First-principles data

| crystal | symmetry | case | theory | remark | result |
|---|---|---|---|---|---|
| columbite-type O₆V₂Zn | - | positive charge carriers (holes) | HSE06 with spin–orbit coupling | - | S at carrier concentration 1e+18 cm⁻³ and T = 600 K 816 μV K⁻¹; S at carrier concentration 1e+19 cm⁻³ and T = 600 K 618 μV K⁻¹; S at carrier concentration 1e+20 cm⁻³ and T = 600 K 420 μV K⁻¹; S at carrier concentration 1e+21 cm⁻³ and T = 600 K 227 μV K⁻¹ |
| HfO₉Si₃Sr | P-6c2 | conduction-band electrons | r2SCAN with spin–orbit coupling | - | S at carrier concentration 1e+18 cm⁻³ and T = 600 K -498 μV K⁻¹; S at carrier concentration 1e+19 cm⁻³ and T = 600 K -302 μV K⁻¹; S at carrier concentration 1e+20 cm⁻³ and T = 600 K -128 μV K⁻¹ |
| Ca₄OPSb | I4mm | conduction-band electrons | HSE06 with spin–orbit coupling | - | S at carrier concentration 1e+18 cm⁻³ and T = 600 K -452 μV K⁻¹; S at carrier concentration 1e+19 cm⁻³ and T = 600 K -258 μV K⁻¹; S at carrier concentration 1e+20 cm⁻³ and T = 600 K -102 μV K⁻¹ |
| Ba₂Si | Pnma | positive charge carriers (holes) | HSE06 with spin–orbit coupling | - | S at carrier concentration 1e+18 cm⁻³ and T = 600 K 144 μV K⁻¹; S at carrier concentration 1e+19 cm⁻³ and T = 600 K 314 μV K⁻¹; S at carrier concentration 1e+20 cm⁻³ and T = 600 K 160 μV K⁻¹; S at carrier concentration 1e+21 cm⁻³ and T = 600 K 87 μV K⁻¹ |
| CuAlTeSe | Cc | holes | HSE06 with spin–orbit coupling | - | S at carrier concentration 1e+18 cm⁻³ and T = 600 K 579 μV K⁻¹; S at carrier concentration 1e+19 cm⁻³ and T = 600 K 385 μV K⁻¹; S at carrier concentration 1e+20 cm⁻³ and T = 600 K 216 μV K⁻¹; S at carrier concentration 1e+21 cm⁻³ and T = 600 K 101 μV K⁻¹ |
| PPtSc | Pnma | positive charge carriers (holes) | HSE06 with spin–orbit coupling | - | S at carrier concentration 1e+18 cm⁻³ and T = 600 K -16 μV K⁻¹; S at carrier concentration 1e+19 cm⁻³ and T = 600 K -14 μV K⁻¹; S at carrier concentration 1e+20 cm⁻³ and T = 600 K -3 μV K⁻¹; S at carrier concentration 1e+21 cm⁻³ and T = 600 K 35 μV K⁻¹ |
| AuBiSSe | R3m | conduction-band electrons | HSE06 with spin–orbit coupling | - | S at carrier concentration 1e+18 cm⁻³ and T = 600 K -446 μV K⁻¹; S at carrier concentration 1e+19 cm⁻³ and T = 600 K -259 μV K⁻¹; S at carrier concentration 1e+20 cm⁻³ and T = 600 K -105 μV K⁻¹ |
| Bi₂O₆W | C2/m | positive charge carriers (holes) | r2SCAN with spin–orbit coupling | - | S at carrier concentration 1e+18 cm⁻³ and T = 600 K 735 μV K⁻¹; S at carrier concentration 1e+19 cm⁻³ and T = 600 K 537 μV K⁻¹; S at carrier concentration 1e+20 cm⁻³ and T = 600 K 339 μV K⁻¹; S at carrier concentration 1e+21 cm⁻³ and T = 600 K 144 μV K⁻¹ |
| Be2SeS | P-4m2 | holes | HSE06 with spin–orbit coupling | - | S at carrier concentration 1e+18 cm⁻³ and T = 600 K 597 μV K⁻¹; S at carrier concentration 1e+19 cm⁻³ and T = 600 K 401 μV K⁻¹; S at carrier concentration 1e+20 cm⁻³ and T = 600 K 224 μV K⁻¹; S at carrier concentration 1e+21 cm⁻³ and T = 600 K 94 μV K⁻¹ |
| Bi₂Mg₂Yb | P-3m1 | conduction-band electrons | r2SCAN with spin–orbit coupling | The undoped crystal's own electrons and holes change the coefficient by 10 μV/K or more up to 10²⁰ per cm³ at 300 K, up to 10²⁰ at 600 K and up to 10²¹ at 900 K, and the second set's often at heavier doping and lower temperature too. Those values hang on the overlap, and on giving electrons and holes the same relaxation time. r2SCAN can close a real gap | S at carrier concentration 1e+18 cm⁻³ and T = 600 K -86 μV K⁻¹; S at carrier concentration 1e+19 cm⁻³ and T = 600 K -86 μV K⁻¹; S at carrier concentration 1e+20 cm⁻³ and T = 600 K -84 μV K⁻¹; S at carrier concentration 1e+21 cm⁻³ and T = 600 K -62 μV K⁻¹ |